DFT results

- PdNiCo4Sc6 in I4/mmm: PBEsol+DMFT largest screened d-shell local moment in the paramagnetic phase 0.342 μ_B, largest instantaneous d-electron local moment 1.447 μ_B, mass enhancement factor 1.510
- RhRbCs2Cl6 in Fm-3m: PBEsol+DMFT largest screened d-shell local moment in the paramagnetic phase 0.016 μ_B, largest instantaneous d-electron local moment 1.082 μ_B
- AgIrMo5Ti in Pmm2: PBEsol+DMFT largest screened d-shell local moment in the paramagnetic phase 0.150 μ_B, largest instantaneous d-electron local moment 1.780 μ_B, mass enhancement factor 1.127
- CrN2 in P6_3/mmc: PBEsol+DMFT largest screened d-shell local moment in the paramagnetic phase 0.000 μ_B, largest instantaneous d-electron local moment 1.820 μ_B
- FeVP in P6_3/mmc: PBEsol+DMFT largest screened d-shell local moment in the paramagnetic phase 0.294 μ_B, largest instantaneous d-electron local moment 1.817 μ_B, mass enhancement factor 1.379
- GaRu2Hf in Immm: PBEsol+DMFT largest screened d-shell local moment in the paramagnetic phase 0.104 μ_B, largest instantaneous d-electron local moment 1.455 μ_B, mass enhancement factor 1.135
- Ni4PtAl5 in P4/mmm: PBEsol+DMFT largest screened d-shell local moment in the paramagnetic phase 0.048 μ_B, largest instantaneous d-electron local moment 0.938 μ_B, mass enhancement factor 1.121
- MoV2S5Te in P3m1: PBEsol+DMFT largest screened d-shell local moment in the paramagnetic phase 0.741 μ_B, largest instantaneous d-electron local moment 1.948 μ_B, mass enhancement factor 1.642